First-principles data

Crystal	Case	Theory	Remark	Initial-state Si 2p core-level binding-energy shift relative to the perfect crystal, averaged over 5 atoms 3.0 Å from the defect center [eV]	Initial-state Si 2p BE shift vs. pristine bulk (one atom, 3.1 Å from defect center) [eV]	Initial-state Si 2p core-level binding energy shift relative to the pristine crystal, averaged over 3 atoms at 4.0 Å from the defect center (lower value of 2 inequivalent site types at that distance) [eV]	Initial-state Si 2p core-level binding energy shift relative to the pristine crystal, averaged over 2 atoms at 4.0 Å from the defect center (higher value of 2 inequivalent site types at that distance) [eV]	Initial-state Si 2p core-level binding-energy shift relative to the perfect crystal, averaged over 3 atoms 4.8 Å from the defect center [eV]
elemental silicon	As_Si-Pt_Si, q = +1	r2SCAN	such values missed their lab check; one k-point can split like atoms by about 0.3 eV; the frozen core may make Si's shifts 10 to 20% too large	0.63	0.49	0.31	0.34	0.17